{"formula": "amorphous HfO2 surface bearing 6.7 OH groups per nm²", "case": "HfCl4 adsorbed on a full inhibitor layer of acetic acid (bound by AcOH + OH* → C2H3O2* + H2O; 6.7 per nm²), less one molecule per cell,, 1.19 nm² cell", "xc": "transition-state theory on r2SCAN+rVV10", "remark": "not checked against measurements; one patch of a glass that a learned potential made; with estimated vibrations", "Arrhenius Ea for molecular desorption at 250 °C [eV]": 1.63, "log10 of the prefactor of molecular desorption in s⁻¹ at 250 °C": 18.2, "150 °C rate constant for desorption as the intact molecule, as log10(k/s⁻¹)": -1.2, "250 °C rate constant for desorption as the intact molecule, as log10(k/s⁻¹)": 2.5, "350 °C rate constant for desorption as the intact molecule, as log10(k/s⁻¹)": 5.0}